Li₃CuV₄O₁₂ (C2) by r2SCAN -> computed least direct gap 1.09 eV
NiPt2F11 (Ibam) by HSE06 -> computed least direct gap 0.20 eV
KAmO₃ (Pm3̄m) by HSE06 -> computed least direct gap 2.63 eV
perovskite SmMnO₃ by r2SCAN+U -> mean Bader basin volume (Sm) 14.7 Å³, mean Bader basin volume (Mn) 7.7 Å³, mean Bader basin volume (O) 12.2 Å³
HfNi₁₅Si₄ (P4/mmm) by r2SCAN -> reflectance (450 nm) 55 %, reflectance (550 nm) 65 %, reflectance (633 nm) 67 %, reflectance (650 nm) 67 %
PbFCl-type SrIF by r2SCAN shifted to the HSE06 gap + spin-orbit coupling -> refractive index at 589 nm (across c) 1.93, refractive index at 589 nm (along c) 1.87
KLiZrS3 (P21/m) by r2SCAN -> formation energy -1.73 eV/atom
Zr₈VSn₂ (Immm) by r2SCAN -> electrons per atom (filled shells, Sn 5p) 3.0, band centre from the Fermi level (filled shells, Sn 5p) -2.89 eV